First-principles data

melt-quenched amorphous germanium-antimony-selenium (22 at.% Ge, 42 at.% Sb and 36 at.% Se) by r2SCAN+rVV10 (remark: a learned potential made the glass; its conductivities tend to be high) => Cahill–Pohl κ$_{min}$ at room temperature 0.32 W m-1 K-1, κ$_{min}$ (Cahill-Pohl, high-T limit) 0.33 W m-1 K-1, longitudinal sound velocity 2.65 km/s, transverse elastic wave velocity 1.47 km/s
melt-quenched amorphous Sn$_{22.7}$Ga$_{12.8}$O$_{64.5}$ by r2SCAN+rVV10 (remark: a learned potential made the glass) => Cahill–Pohl κ$_{min}$ at room temperature 1.0 W m-1 K-1, κ$_{min}$ (Cahill-Pohl, high-T limit) 1.1 W m-1 K-1, longitudinal sound velocity 5.37 km/s, transverse elastic wave velocity 2.82 km/s
melt-quenched amorphous germanium-arsenic-tellurium-selenium (32 at.% Ge, 20 at.% As, 20 at.% Te and 28 at.% Se) by r2SCAN+rVV10 (remark: a learned potential made the glass; its conductivities tend to be high) => Cahill–Pohl κ$_{min}$ at room temperature 0.30 W m-1 K-1, κ$_{min}$ (Cahill-Pohl, high-T limit) 0.31 W m-1 K-1, longitudinal sound velocity 2.49 km/s, transverse elastic wave velocity 1.38 km/s
melt-quenched amorphous Nb$_{15.3}$Hf$_{8.3}$Y$_{6.4}$Zr$_{1.9}$O$_{68.2}$ by r2SCAN+rVV10 (remark: a learned potential made the glass) => Cahill–Pohl κ$_{min}$ at room temperature 0.87 W m-1 K-1, κ$_{min}$ (Cahill-Pohl, high-T limit) 0.97 W m-1 K-1, longitudinal sound velocity 4.82 km/s, transverse elastic wave velocity 2.45 km/s
melt-quenched amorphous Al$_{16.6}$Zr$_{13.7}$Hf$_{5.8}$O$_{63.9}$ by r2SCAN+rVV10 (remark: a learned potential made the glass) => Cahill–Pohl κ$_{min}$ at room temperature 1.2 W m-1 K-1, κ$_{min}$ (Cahill-Pohl, high-T limit) 1.4 W m-1 K-1, longitudinal sound velocity 6.26 km/s, transverse elastic wave velocity 3.30 km/s
melt-quenched amorphous (Sn$_{0.79}$Si$_{0.21}$)O$_{2}$ by r2SCAN+rVV10 (remark: a learned potential made the glass) => Cahill–Pohl κ$_{min}$ at room temperature 0.96 W m-1 K-1, κ$_{min}$ (Cahill-Pohl, high-T limit) 1.1 W m-1 K-1, longitudinal sound velocity 5.17 km/s, transverse elastic wave velocity 2.71 km/s
melt-quenched amorphous silicon-arsenic-tellurium-selenium (23 at.% Si, 18 at.% As, 18 at.% Te and 41 at.% Se) by r2SCAN+rVV10 (remark: a learned potential made the glass; its conductivities tend to be high) => Cahill–Pohl κ$_{min}$ at room temperature 0.26 W m-1 K-1, κ$_{min}$ (Cahill-Pohl, high-T limit) 0.26 W m-1 K-1, longitudinal sound velocity 2.27 km/s, transverse elastic wave velocity 1.22 km/s
melt-quenched amorphous silicon-nitrogen-oxygen-hydrogen (70 at.% Si, 13 at.% N, 9 at.% O and 8 at.% H, 2.172 g/cm3) by r2SCAN+rVV10 (remark: a learned potential made the glass) => Cahill–Pohl κ$_{min}$ at room temperature 1.1 W m-1 K-1, κ$_{min}$ (Cahill-Pohl, high-T limit) 1.3 W m-1 K-1, longitudinal sound velocity 7.01 km/s, transverse elastic wave velocity 4.24 km/s